DFT results

r2SCAN run on C in place of Si close to the boundary between the SiO₂ film and the 4H-SiC(11-20) substrate, a-SiO₂ side, 0.6 Å from interface 2, local coordination 1 C + 3 O (remark: one site in one model; shallow levels aren't counted; involves a charge that breaks a bond of the interface's own; its depth differs with its charge) finished: q(EF = E_VBM), 4H-SiC = 2 e, thermodynamically stable charge state with the Fermi level at the 4H-SiC CBM = -2 e